{"formula": "(110)-oriented SrAg2V4O12 surface", "sg": "P4/nbm", "case": "outermost layer half a layer of SrAg, subsurface 2 O, from the bulk band edges", "xc": "DFT-HSE06", "valence band maximum below the vacuum level [eV]": 6.0}
{"formula": "(001)-oriented Zn2Si2SbAs3 surface", "sg": "C2", "case": "outermost layer half a layer of Sb, subsurface Zn, from the bulk band edges", "xc": "DFT-HSE06", "electron affinity [eV]": 3.5}
{"formula": "ZnInAsTe", "sg": "R3m", "case": "indium-on-zinc antisite (InZn)", "xc": "DFT-HSE06", "(+1/0) thermodynamic transition level above the valence band edge [eV]": 1.01, "donor ionization energy (+1/0) [eV]": 0.00}
{"formula": "K2Zn(H2P2O7)2·2H2O", "sg": "P-1", "case": "Nd on Zn's site", "xc": "r2SCAN with HSE06 band edges", "remark": "4f levels left out", "(+1/−1) thermodynamic transition level above the valence band edge [eV]": 5.10, "(+1/−1) thermodynamic transition level below the conduction band edge [eV]": 2.04}
{"formula": "Si", "case": "copper–aluminum defect pair (Cu_i–Al_Si)", "xc": "DFT-HSE06", "binding energy ((Al_Si-Cu_i)× formed from Al_Si′ + Cu_i•, energy released on pairing) [eV]": 0.61}
{"formula": "(111)-oriented CsCl-type TmZn surface", "case": "outermost layer half a layer of Zn, subsurface Tm", "xc": "DFT-r2SCAN", "tensile surface stress τ averaged over in-plane directions [N/m]": 1.4}
{"formula": "Y3Al5O12 garnet", "case": "magnesium atom occupying an yttrium lattice site (MgY)", "xc": "DD-RSH-CAM", "PL band width W(300 K) for electron capture by the 0 state [eV]": 0.83}
{"formula": "La3CuGeSe7", "sg": "P6_3", "case": "hydrogen at an interstitial site (H_i)", "xc": "r2SCAN+rVV10 with HSE06 band edges", "remark": "further charges may be stable", "(+1/−1) thermodynamic transition level above the valence band edge [eV]": 1.04, "(+1/−1) thermodynamic transition level below the conduction band edge [eV]": 1.10}